Simulation summary

[DFT (LDA)] Ta₅MoC₃N₃ (space group P3m1): volume = 10.4 Å³/atom
[HSE06@PBE] Sn₅ZnO₆ (space group Pmm2): calculated band gap = 0.52 eV
[DFT (PBEsol)] ordered Mg₀.₇₅Hg₀.₂₅Te (space group R3m): formation energy = -0.64 eV/atom
[r2SCAN+rVV10] Pb₂BiNbO₆ (space group Amm2): volume = 16.5 Å³/atom
[DFT (PBEsol)] Sr₂ScTaO₆ (space group P4/mmm) (remark: doubtful): mean electron effective mass = 0.42 m_e
[DFT (LDA)] CdPbAs₂ (space group P4̄m2), P = 2 GPa (remark: doubtful): density of states within about 0.2 eV of the Fermi level = 0.167 states/eV per atom
[rev-vdW-DF2] ordered W₀.₂₅Mo₀.₇₅S₀.₇₅Te₁.₂₅ (space group Pm), +1.6% biaxial (001) strain at constant perpendicular cell length: hole mass (harmonic mean over directions) = 1.504 m_e, energy relative to the unstrained cell = 6.285 meV/atom, mean in-plane stress, positive in tension = 2.789 GPa
[DFT (LDA)] Co₃Pd₂ (space group I4/mmm), (100)-layered antiferromagnetic order: net magnetic moment = 0.00 μB/atom
[DFT (r2SCAN)] TiNbMo₂ (space group Imm2), -0.8% [100] uniaxial strain: calculated band gap = 0.00 eV
[revPBE] LuTaO₄ (lutetium orthotantalate) (space group P4̄m2), P = 3 GPa: calculated band gap = 1.94 eV
[MACE-MPA-0 (machine-learned potential)] ordered Hf₀.₅Ti₀.₅GeO₄ (space group Pm), +2.4% [010] uniaxial strain, lateral dimensions fixed (remark: doubtful): energy relative to the unstrained cell = 5.406 meV/atom, uniaxial stress, positive in tension = 4.021 GPa
[DFT (PBEsol)] HfZrO₃S (space group Pmm2): lowest optical phonon at the zone centre (negative if imaginary) = 67.37 cm⁻¹, mean electronic relative permittivity = 6.098, long-wavelength refractive index (mean over directions) = 2.470